Computed values

Formula & Space group & Case & measured & Method & Remark & Result \\
\hline
Ga$_{2}$AlP$_{2}$Sb & P3m1, No. 156 & - & - & DFT (LDA) & - & calculated band gap 0.00 eV \\
B2AlNP2 & Imm2 & - & - & DFT-PBEsol & - & density of states within about 0.2 eV of the Fermi level 0.130 states/eV per atom \\
hexagonal cadmium(II) telluride & - & - & CdTe (F-43m): thermal conductivity = 0.06 W/(cm K) (298 K, approximate value), thermal conductivity = 5.9 W/(m K) (300 K); CdTe (sphalerite, F-43m): thermal conductivity = 5.85 W/(m K) (300 K) & DFT-PBEsol & - & lowest optical phonon at the zone centre (negative if imaginary) 27.06 cm⁻¹; mean lattice thermal conductivity at 300 K 4.837 W/(m K); lattice thermal conductivity across the c axis at 300 K 4.702 W/(m K); lattice thermal conductivity along the c axis at 300 K 5.108 W/(m K); mean lattice thermal conductivity at 300 K with a single isotope of each element 4.912 W/(m K) \\
RuIrAgTi & P3m1, No. 156 & - & - & DFT (LDA) & - & density of states within about 0.2 eV of the Fermi level 1.293 states/eV per atom; mean Fermi velocity 2.586 10⁵ m/s \\
Rb$_{4}$IF$_{3}$ & Pm$\bar{3}$m, No. 221 & - & - & DFT (LDA) & - & mean electronic relative permittivity 2.360; long-wavelength refractive index (mean over directions) 1.536; birefringence (extraordinary less ordinary index) 0.000 \\
m-zirconium(IV) oxide & - & P = 6 GPa & - & DFT-PBEsol & - & elastic Debye temperature 590.7 K \\
Li$_{2}$CAs$_{2}$ & I4/mmm, No. 139 & - & - & DFT-PBEsol & doubtful: the cell is unstable against strain in DFT & elastic constant C11 33.60 GPa; elastic constant C12 10.81 GPa; elastic constant C13 15.63 GPa; elastic constant C33 17.36 GPa; elastic constant C44 -12.38 GPa \\
Sn3SiO8 & Immm & - & - & DFT-PBEsol & - & density 6.397 g/cm³; mean distance to the nearest neighbour 1.905 Å; lattice constant a 6.168 Å; lattice constant b 6.558 Å; lattice constant c 6.574 Å; mean distance from Sn to its 6 nearest neighbours 2.059 Å \\